Simulation summary

Al(001) (space group P4₁32, cubic), 5.2 Å film
functional: r2SCAN+D4
surface energy: 1.1 J/m²
observed: Al (Fm-3m): mean surface energy 0.98 J/m² (crystal-vapor)

Al₂InNiRh₂Hf₃ (space group Cm, monoclinic), neutral Hf on the Al site (HfAl), 27-atom cell
functional: HSE06
density of states within about 0.4 eV of the Fermi level: 0.298 states/eV per atom

MoTi₅C₆(010) (space group C2/m, monoclinic), 9.1 Å film
functional: r²SCAN
surface energy: 3.6 J/m²

V2Fe3Pt3 (space group Pmmm), neutral V-on-Fe antisite (site 1 of 3), 32-atom cell, from the pure elements
functional: r²SCAN
remark: doubtful
formation energy: 0.4 eV

NiScMg(110) (space group P4/mmm, tetragonal), 9.0 Å film
functional: HSE06
calculated band gap: 0.0 eV

Ti₆Ge₂Si (space group P31m, trigonal), neutral Ti on the Ge site (TiGe), 54-atom cell, from the pure elements
functional: r2SCAN+SOC
remark: doubtful: it includes the strain energy of another functional's geometry
formation energy: 3.3 eV

Bi₂MgSr₂(110) (space group Cmc2₁, orthorhombic), 9.4 Å film
functional: r²SCAN
ionization potential: 3.2 eV

MoAl5 (space group C2/c), Si substituting for Mo, 1 in 6
functional: r²SCAN
density of states within about 0.4 eV of the Fermi level: 0.329 states/eV per atom

PtLaSi₂ (space group C2/c, monoclinic), Ni dopant on a Si site (NiSi) (3-fold site), 1 in 16
functional: PET-OMat-S (machine-learned potential)
substitution energy: 0.7 eV

Al₄CuNiRu₂ (space group I4mm, tetragonal)
functional: PBEsol
formation energy: -0.6 eV per atom

AlGa₃As₄ (space group P4̄m2, tetragonal), Ge dopant on an As site (GeAs) (next to 2 Al and 2 Ga), 1 in 16
functional: r²SCAN
calculated widest gap near the Fermi level: 1.084 eV
calculated gap between filled and empty levels: 0.000 eV
observed: Ga0.75Al0.25As (alloy, F-43m): band gap 1.81 eV (film, 300 K, direct, reflectivity)

MgLiFrTe₂ (space group I4̄m2, tetragonal)
functional: HSE06
calculated widest gap near the Fermi level: 3.080 eV
calculated gap between filled and empty levels: 3.080 eV